Simulation summary

a collision-limit estimate on PBE0-D3(BJ) gives the gas-phase reaction Ag(hfac)(vtms) → Ag(hfac) + SiMe3(vinyl) (hfac: hexafluoroacetylacetonato, vtms: vinyltrimethylsilane) (remark: not checked against measurements) a maximum possible log10 k∞ at 200 °C, k∞ in s⁻¹ of 4.6, a maximum possible log10 k∞ at 300 °C, k∞ in s⁻¹ of 7.2 and a maximum possible log10 k∞ at 400 °C, k∞ in s⁻¹ of 9.1.
a collision-limit estimate on r2SCAN-D4//PBE0-D3(BJ) predicts that the gas-phase reaction WF2(OH)4 → WF(OH)4 + F (remark: not checked against measurements) has a maximum possible log10 k∞ at 200 °C, k∞ in s⁻¹ of -36.4, a maximum possible log10 k∞ at 300 °C, k∞ in s⁻¹ of -27.2 and a maximum possible log10 k∞ at 400 °C, k∞ in s⁻¹ of -20.7.
a collision-limit estimate on PBE0-D3(BJ) predicts that the gas-phase reaction Ir(allyl)(chd) → Ir(allyl) + chd (chd: 1,3-cyclohexadiene) (remark: not checked against measurements) has a maximum possible log10 k∞ at 200 °C, k∞ in s⁻¹ of -16.3, a maximum possible log10 k∞ at 300 °C, k∞ in s⁻¹ of -10.1 and a maximum possible log10 k∞ at 400 °C, k∞ in s⁻¹ of -5.7.
a collision-limit estimate on PBE0-D3(BJ) gives the gas-phase reaction SiH2(CO) → SiH2 + CO (remark: not checked against measurements) a maximum possible log10 k∞ at 200 °C, k∞ in s⁻¹ of 1.8, a maximum possible log10 k∞ at 300 °C, k∞ in s⁻¹ of 4.4 and a maximum possible log10 k∞ at 400 °C, k∞ in s⁻¹ of 6.2.
a collision-limit estimate on ωB97M(2)//PBE0-D3(BJ) predicts that the gas-phase reaction InH2Me → InH2 + Me (remark: not checked against measurements) has a maximum possible log10 k∞ at 200 °C, k∞ in s⁻¹ of -12.9, a maximum possible log10 k∞ at 300 °C, k∞ in s⁻¹ of -7.6 and a maximum possible log10 k∞ at 400 °C, k∞ in s⁻¹ of -3.9.
a collision-limit estimate on r2SCAN-D4//PBE0-D3(BJ) predicts that the gas-phase reaction ZrF4 → ZrF3 + F (remark: not checked against measurements) has a maximum possible log10 k∞ at 200 °C, k∞ in s⁻¹ of -54.2, a maximum possible log10 k∞ at 300 °C, k∞ in s⁻¹ of -41.7 and a maximum possible log10 k∞ at 400 °C, k∞ in s⁻¹ of -32.9.
a collision-limit estimate on PBE0-D3(BJ) gives the gas-phase reaction Li(NMe2) → Li + NMe2 (remark: not checked against measurements) a maximum possible log10 k∞ at 200 °C, k∞ in s⁻¹ of -7.3, a maximum possible log10 k∞ at 300 °C, k∞ in s⁻¹ of -3.1 and a maximum possible log10 k∞ at 400 °C, k∞ in s⁻¹ of -0.2.
a collision-limit estimate on PBE0-D3(BJ) predicts that the gas-phase reaction AlCl → Al + Cl (remark: not checked against measurements) has a maximum possible log10 k∞ at 200 °C, k∞ in s⁻¹ of -39.6, a maximum possible log10 k∞ at 300 °C, k∞ in s⁻¹ of -30.0 and a maximum possible log10 k∞ at 400 °C, k∞ in s⁻¹ of -23.3.
a collision-limit estimate on r2SCAN-D4//PBE0-D3(BJ) gives the gas-phase reaction Si(OMe)4 → Si(OMe)3 + OMe (remark: not checked against measurements) a maximum possible log10 k∞ at 200 °C, k∞ in s⁻¹ of -33.4, a maximum possible log10 k∞ at 300 °C, k∞ in s⁻¹ of -24.1 and a maximum possible log10 k∞ at 400 °C, k∞ in s⁻¹ of -17.6.
a collision-limit estimate on ωB97M(2)//PBE0-D3(BJ) gives the gas-phase reaction VO(OtBu)3 → VO(OtBu)2 + OtBu (remark: not checked against measurements) a maximum possible log10 k∞ at 200 °C, k∞ in s⁻¹ of -21.2, a maximum possible log10 k∞ at 300 °C, k∞ in s⁻¹ of -13.6 and a maximum possible log10 k∞ at 400 °C, k∞ in s⁻¹ of -8.3.
a collision-limit estimate on PBE0-D3(BJ) predicts that the gas-phase reaction Hf(NMe2)3(OtBu) → Hf(NMe2)3 + OtBu (remark: not checked against measurements) has a maximum possible log10 k∞ at 200 °C, k∞ in s⁻¹ of -35.6, a maximum possible log10 k∞ at 300 °C, k∞ in s⁻¹ of -26.0 and a maximum possible log10 k∞ at 400 °C, k∞ in s⁻¹ of -19.2.
a collision-limit estimate on PBE0-D3(BJ) gives the gas-phase reaction SnH2Br2 → SnHBr2 + H (remark: not checked against measurements) a maximum possible log10 k∞ at 200 °C, k∞ in s⁻¹ of -14.0, a maximum possible log10 k∞ at 300 °C, k∞ in s⁻¹ of -8.6 and a maximum possible log10 k∞ at 400 °C, k∞ in s⁻¹ of -4.8.
a collision-limit estimate on r2SCAN-D4//PBE0-D3(BJ) predicts that the gas-phase reaction InH2(SiH3) → InH2 + SiH3 (remark: not checked against measurements) has a maximum possible log10 k∞ at 200 °C, k∞ in s⁻¹ of -10.4, a maximum possible log10 k∞ at 300 °C, k∞ in s⁻¹ of -5.8 and a maximum possible log10 k∞ at 400 °C, k∞ in s⁻¹ of -2.5.
a collision-limit estimate on PBE0-D3(BJ) predicts that the gas-phase reaction RhCl(PF3)2 → RhCl(PF3) + PF3 (remark: not checked against measurements; spin-orbit coupling is treated only roughly; a ground state's spin is unsure) has a maximum possible log10 k∞ at 200 °C, k∞ in s⁻¹ of -2.8, a maximum possible log10 k∞ at 300 °C, k∞ in s⁻¹ of 1.1 and a maximum possible log10 k∞ at 400 °C, k∞ in s⁻¹ of 3.8.
a collision-limit estimate on CCSD(T)//PBE0-D3(BJ) predicts that the gas-phase reaction AsH2(NMe2) → AsH2 + NMe2 (remark: not checked against measurements) has a maximum possible log10 k∞ at 200 °C, k∞ in s⁻¹ of -6.4, a maximum possible log10 k∞ at 300 °C, k∞ in s⁻¹ of -2.1 and a maximum possible log10 k∞ at 400 °C, k∞ in s⁻¹ of 1.0.
a collision-limit estimate on ωB97M(2)//PBE0-D3(BJ) predicts that the gas-phase reaction Ta(NtBu)(OH)3 → Ta(NtBu)(OH)2 + OH (remark: not checked against measurements) has a maximum possible log10 k∞ at 200 °C, k∞ in s⁻¹ of -37.8, a maximum possible log10 k∞ at 300 °C, k∞ in s⁻¹ of -27.8 and a maximum possible log10 k∞ at 400 °C, k∞ in s⁻¹ of -20.8.
a collision-limit estimate on ωB97M-V//PBE0-D3(BJ) gives the gas-phase reaction In(NMe2)(OH)2 → In(NMe2)(OH) + OH (remark: not checked against measurements) a maximum possible log10 k∞ at 200 °C, k∞ in s⁻¹ of -20.9, a maximum possible log10 k∞ at 300 °C, k∞ in s⁻¹ of -14.0 and a maximum possible log10 k∞ at 400 °C, k∞ in s⁻¹ of -9.2.
a collision-limit estimate on ωB97M(2)//PBE0-D3(BJ) gives the gas-phase reaction RhCl(cod) → RhCl + cod (cod: 1,5-cyclooctadiene) (remark: not checked against measurements; spin-orbit coupling is treated only roughly) a maximum possible log10 k∞ at 200 °C, k∞ in s⁻¹ of -20.8, a maximum possible log10 k∞ at 300 °C, k∞ in s⁻¹ of -13.8 and a maximum possible log10 k∞ at 400 °C, k∞ in s⁻¹ of -8.9.
a collision-limit estimate on ωB97M-V//PBE0-D3(BJ) predicts that the gas-phase reaction Zr(NMe2)3(OSiH3) → Zr(NMe2)2(OSiH3) + NMe2 (remark: not checked against measurements) has a maximum possible log10 k∞ at 200 °C, k∞ in s⁻¹ of -20.6, a maximum possible log10 k∞ at 300 °C, k∞ in s⁻¹ of -13.6 and a maximum possible log10 k∞ at 400 °C, k∞ in s⁻¹ of -8.6.
a collision-limit estimate on PBE0-D3(BJ) predicts that the gas-phase reaction SiH2(SMe2) → SiH2 + Me2S (remark: not checked against measurements) has a maximum possible log10 k∞ at 200 °C, k∞ in s⁻¹ of 2.7, a maximum possible log10 k∞ at 300 °C, k∞ in s⁻¹ of 5.2 and a maximum possible log10 k∞ at 400 °C, k∞ in s⁻¹ of 6.9.
a collision-limit estimate on PBE0-D3(BJ) gives the gas-phase reaction La(mmp)3 → La(mmp)2 + mmp (mmp: 1-methoxy-2-methyl-2-propoxo) (remark: not checked against measurements; the functionals disagree widely) a maximum possible log10 k∞ at 200 °C, k∞ in s⁻¹ of -34.0, a maximum possible log10 k∞ at 300 °C, k∞ in s⁻¹ of -24.4 and a maximum possible log10 k∞ at 400 °C, k∞ in s⁻¹ of -17.6.
a collision-limit estimate on ωB97M-V//PBE0-D3(BJ) gives the gas-phase reaction SnMe3(OiPr) → SnMe2(OiPr) + Me (remark: not checked against measurements) a maximum possible log10 k∞ at 200 °C, k∞ in s⁻¹ of -13.4, a maximum possible log10 k∞ at 300 °C, k∞ in s⁻¹ of -7.9 and a maximum possible log10 k∞ at 400 °C, k∞ in s⁻¹ of -4.0.
a collision-limit estimate on PBE0-D3(BJ) predicts that the gas-phase reaction SnH3Me → SnH3 + Me (remark: not checked against measurements) has a maximum possible log10 k∞ at 200 °C, k∞ in s⁻¹ of -13.1, a maximum possible log10 k∞ at 300 °C, k∞ in s⁻¹ of -7.7 and a maximum possible log10 k∞ at 400 °C, k∞ in s⁻¹ of -3.9.
a collision-limit estimate on r2SCAN-D4//PBE0-D3(BJ) gives the gas-phase reaction SnCl3(dmae) → SnCl3 + dmae (dmae: 2-dimethylaminoethoxo) (remark: not checked against measurements) a maximum possible log10 k∞ at 200 °C, k∞ in s⁻¹ of -14.0, a maximum possible log10 k∞ at 300 °C, k∞ in s⁻¹ of -7.9 and a maximum possible log10 k∞ at 400 °C, k∞ in s⁻¹ of -3.7.
a collision-limit estimate on ωB97M(2)//PBE0-D3(BJ) predicts that the gas-phase reaction Mo(OH)4 → Mo(OH)3 + OH (remark: not checked against measurements) has a maximum possible log10 k∞ at 200 °C, k∞ in s⁻¹ of -21.6, a maximum possible log10 k∞ at 300 °C, k∞ in s⁻¹ of -14.7 and a maximum possible log10 k∞ at 400 °C, k∞ in s⁻¹ of -9.9.
a collision-limit estimate on PBE0-D3(BJ) gives the gas-phase reaction HfH(OMe)3 → Hf(OMe)3 + H (remark: not checked against measurements) a maximum possible log10 k∞ at 200 °C, k∞ in s⁻¹ of -16.9, a maximum possible log10 k∞ at 300 °C, k∞ in s⁻¹ of -10.8 and a maximum possible log10 k∞ at 400 °C, k∞ in s⁻¹ of -6.4.
a collision-limit estimate on r2SCAN-D4//PBE0-D3(BJ) gives the gas-phase reaction MgCp(iBu) → MgCp + iBu (remark: not checked against measurements) a maximum possible log10 k∞ at 200 °C, k∞ in s⁻¹ of -6.2, a maximum possible log10 k∞ at 300 °C, k∞ in s⁻¹ of -1.7 and a maximum possible log10 k∞ at 400 °C, k∞ in s⁻¹ of 1.4.
a collision-limit estimate on ωB97M(2)//PBE0-D3(BJ) gives the gas-phase reaction Fe(dmap)3 → Fe(dmap)2 + dmap (dmap: 1-dimethylamino-2-propoxo) (remark: not checked against measurements; a ground state's spin is unsure) a maximum possible log10 k∞ at 200 °C, k∞ in s⁻¹ of -7.9, a maximum possible log10 k∞ at 300 °C, k∞ in s⁻¹ of -2.7 and a maximum possible log10 k∞ at 400 °C, k∞ in s⁻¹ of 0.9.
a collision-limit estimate on r2SCAN-D4//PBE0-D3(BJ) predicts that the gas-phase reaction [InMe2I]2 → 2 InMe2I (remark: not checked against measurements) has a maximum possible log10 k∞ at 200 °C, k∞ in s⁻¹ of 6.5, a maximum possible log10 k∞ at 300 °C, k∞ in s⁻¹ of 8.7 and a maximum possible log10 k∞ at 400 °C, k∞ in s⁻¹ of 10.3.
a collision-limit estimate on ωB97M(2)//PBE0-D3(BJ) predicts that the gas-phase reaction Co(CO)2(NO)(SMe2) → Co(CO)(NO)(SMe2) + CO (remark: not checked against measurements; the functionals disagree widely) has a maximum possible log10 k∞ at 200 °C, k∞ in s⁻¹ of -5.0, a maximum possible log10 k∞ at 300 °C, k∞ in s⁻¹ of -1.0 and a maximum possible log10 k∞ at 400 °C, k∞ in s⁻¹ of 1.8.
a collision-limit estimate on r2SCAN-D4//PBE0-D3(BJ) gives the gas-phase reaction PH2Et → PH2 + Et (remark: not checked against measurements) a maximum possible log10 k∞ at 200 °C, k∞ in s⁻¹ of -9.8, a maximum possible log10 k∞ at 300 °C, k∞ in s⁻¹ of -4.7 and a maximum possible log10 k∞ at 400 °C, k∞ in s⁻¹ of -1.2.
a collision-limit estimate on ωB97M(2)//PBE0-D3(BJ) predicts that the gas-phase reaction TaCl4(NMe2) → TaCl3(NMe2) + Cl (remark: not checked against measurements) has a maximum possible log10 k∞ at 200 °C, k∞ in s⁻¹ of -23.6, a maximum possible log10 k∞ at 300 °C, k∞ in s⁻¹ of -16.6 and a maximum possible log10 k∞ at 400 °C, k∞ in s⁻¹ of -11.6.